Calculated properties

crystal & space group & case & functional & result & experiment \\
\hline
In5PAs3Sb & Cm & - & PET-MAD-S 1.6 (machine-learned potential) & average volume per atom 29.0 Å^3/atom & - \\
Ga3NSb2 & I-4m2 & - & revPBE & calculated energy gap 0.00 eV & - \\
Ga3As2Sb & I-4m2 & - & DFT-PBE & average volume per atom 25.9 Å^3/atom & - \\
HfS2 (hafnium(IV) sulfide) & - & two-dimensional crystal, uniaxial strain of +1% parallel to the shortest primitive vector & DFT (LDA) & CBM depth below vacuum 5.54 eV & - \\
TaW7 & C2/m & -0.75% biaxial strain in the (001) plane & DFT-PBEsol & maximum distance from W to its first-shell neighbors 2.762 angstrom; ε⊥ (normal to the (001) plane) 0.673 % & - \\
rock-salt cadmium monoxide & - & - & DFT-PBE & isotropic aggregate VP 4.870 km/s; transverse sound velocity vt of the polycrystalline aggregate 2.361 km/s; Debye temperature from elastic constants 330.4 K & Debye temperature = 255 K (NaCl type, 298 K, diffraction, X-ray Debye-Waller factors) \\
RhCo5 & Pmm2 & - & DFT-PBE & average volume per atom 11.6 Å^3/atom & - \\
rhombohedral lanthanum aluminium oxide & - & uniaxial strain ε = +1.5% along [11-20] & DFT-PBEsol & strain energy per atom 1.808 meV atom⁻¹; uniaxial stress (+ tensile, − compressive) 4.112 GPa & - \\
AlCuCoW & P4mm & uniaxial strain ε = +1% along [100] & DFT-PBEsol & density of electronic states g(E) within roughly 0.2 eV on either side of the Fermi level 0.563 states/eV per atom; mean Fermi speed 3.591 10⁵ m/s; strain energy per atom 0.624 meV atom⁻¹; uniaxial stress (+ tensile, − compressive) 1.710 GPa & - \\
CoSb6Te2 & P-62m & - & AM05 & calculated energy gap 0.00 eV & - \\
CdPtSeTe & P4/mmm & - & optB88-vdW & average volume per atom 23.2 Å^3/atom & - \\
Ta3ZrN4 & R-3m & under 2 GPa pressure & DFT (LDA) & calculated energy gap 0.00 eV & - \\